According to r²SCAN, the (10-10) surface of Hf3Cu4Si2 (P-62m) (21.6 Å film) has a surface energy of 2.37 J/m². According to r²SCAN, the (101) surface of Ag2HgBr4 (I-42m) (10.7 Å film) has a surface energy of 0.11 J/m². At the MACE-MPA-0 (machine-learned potential) level, a (10-10) slab of palladium nickel antimonide Pd2NiSb6 (P-31m, #162) (22.9 Å thick film) shows a surface energy of 0.57 J/m². According to sX-LDA, a (0001) slab of Ca-Pt-Pd compound Ca4Pt2Pd (R-3m, #166) (7.9 Å thick film) (remark: doubtful: it includes the strain energy of another functional's geometry) has a surface energy of 0.62 J/m². According to HSEsol, GaB2P2Sb (11-20) (P3m1, #156) (9.0 Å thick film) (remark: doubtful: it includes the strain energy of another functional's geometry) has a surface energy of 0.94 J/m². According to PET-OMAD-S (machine-learned potential), the (110) surface of Ta2Ru (P4/mmm) (6.7 Å film) has a surface energy of 2.58 J/m². At the DFT-LDA level, a (100) slab of Sn-Hg-Bi compound Sn2HgBi2 (P-1, #2) (17.6 Å thick film) (remark: doubtful: it includes the strain energy of another functional's geometry) shows a surface energy of 0.58 J/m². At the HSE level, a (10-10) slab of Ce-Pt-In compound CePtIn (P-62m, #189) (19.5 Å thick film) (remark: doubtful: it includes the strain energy of another functional's geometry) shows a surface energy of 1.43 J/m².